Computed values

When ordered GeS0.2Se0.4Te0.4 [R-3m] (at a pressure of 4 GPa) is calculated with DFT (r2SCAN), the volume is 22.0 Å³ per atom.

We ran DFT (r2SCAN) on Ta2NbTe4 [Pm] and found that its volume is 26.3 Å³ per atom.

We ran PET-OMat-S (machine-learned potential) on In2Al4N3As3 [P3m1] and found that its volume is 18.2 Å³ per atom.

When Fe2SbO [Imma] is calculated with CHGNet 0.3.0 (machine-learned potential), the volume is 18.0 Å³ per atom.

We ran BEEF-vdW on molybdenum tetrachloride [Cmmm] and found that its volume is 26.9 Å³ per atom.

We ran mBEEF on Li2SrGeSe4 [I-42m] and found that its volume is 24.5 Å³ per atom.

We ran DFT (LDA) on Hf2NbWC4 [C2/m] and found that its volume is 11.1 Å³ per atom.

When CoNi5 [P-62m] is calculated with MEAM (force field), the volume is 11.0 Å³ per atom.